According to PBE0-D3(BJ), the gas-phase reaction [Mo(OH)4]2 → 2 Mo(OH)4 (remark: not checked against measurements; a ground state's spin is unsure) has a dissociation enthalpy at 298 K of 175.9 kJ/mol and a reaction entropy at 298 K and 1 bar of 221 J/(mol K).

At the PBE0-D3(BJ) level, the gas-phase reaction [Al(NCO)3]2 → 2 Al(NCO)3 (remark: not checked against measurements) shows a dissociation enthalpy at 298 K of 193.0 kJ/mol and a reaction entropy at 298 K and 1 bar of 199 J/(mol K).

According to ωB97M(2)//PBE0-D3(BJ), the gas-phase reaction [Zn(Me-amd)2]2 → 2 Zn(Me-amd)2 (Me-amd: N,N'-dimethylacetamidinato) (remark: not checked against measurements) has a dissociation enthalpy at 298 K of 141.1 kJ/mol.

According to r²SCAN-D4//PBE0-D3(BJ), the gas-phase reaction [B(OH)3]2 → 2 B(OH)3 (remark: not checked against measurements; the dimer is a loose pair) has a dissociation enthalpy at 298 K of 42.1 kJ/mol.

According to ωB97M-V//PBE0-D3(BJ), the gas-phase reaction [ZnMe2]2 → 2 ZnMe2 (remark: not checked against measurements; the dimer is a loose pair) has a dissociation enthalpy at 298 K of 8.0 kJ/mol, a Gibbs energy of reaction at 298 K and 1 bar of -27 kJ/mol, a Gibbs energy of reaction at 500 K and 1 bar of -56 kJ/mol and a Gibbs energy of reaction at 700 K and 1 bar of -86 kJ/mol.

According to ωB97M(2)//PBE0-D3(BJ), the gas-phase reaction [Al(OSiMe3)3]2 → 2 Al(OSiMe3)3 (remark: not checked against measurements) has a dissociation enthalpy at 298 K of 289.0 kJ/mol.

At the ωB97M(2)//PBE0-D3(BJ) level, the gas-phase reaction [RuCp(CO)2]2 → 2 RuCp(CO)2 (remark: not checked against measurements) shows a dissociation enthalpy at 298 K of 243.3 kJ/mol.

According to ωB97M-V//PBE0-D3(BJ), the gas-phase reaction [Zr(NH2)4]2 → 2 Zr(NH2)4 (remark: not checked against measurements) has a dissociation enthalpy at 298 K of 159.7 kJ/mol, a Gibbs energy of reaction at 298 K and 1 bar of 95 kJ/mol, a Gibbs energy of reaction at 500 K and 1 bar of 49 kJ/mol and a Gibbs energy of reaction at 700 K and 1 bar of 4 kJ/mol.

At the PBE0-D3(BJ) level, the gas-phase reaction [La(OiPr)3]2 → 2 La(OiPr)3 (remark: not checked against measurements) shows a dissociation enthalpy at 298 K of 219.9 kJ/mol and a reaction entropy at 298 K and 1 bar of 239 J/(mol K).

At the PBE0-D3(BJ) level, the gas-phase reaction [La(NH2)3]2 → 2 La(NH2)3 (remark: not checked against measurements) shows a dissociation enthalpy at 298 K of 215.0 kJ/mol and a reaction entropy at 298 K and 1 bar of 191 J/(mol K).

According to ωB97M-V//PBE0-D3(BJ), the gas-phase reaction [MoBr5]2 → 2 MoBr5 (remark: not checked against measurements; a ground state's spin is unsure) has a dissociation enthalpy at 298 K of 38.0 kJ/mol, a Gibbs energy of reaction at 298 K and 1 bar of -28 kJ/mol, a Gibbs energy of reaction at 500 K and 1 bar of -76 kJ/mol and a Gibbs energy of reaction at 700 K and 1 bar of -123 kJ/mol.

At the r²SCAN-D4//PBE0-D3(BJ) level, the gas-phase reaction [SnCl2]2 → 2 SnCl2 shows a dissociation enthalpy at 298 K of 109.3 kJ/mol.